DFT results

Task: estimate the DFT-PBE result for body-centered cubic molybdenum(0 0 1) (9.4 Å film).
Answer: density of states within about 0.2 eV of the Fermi level 0.952 states/eV per atom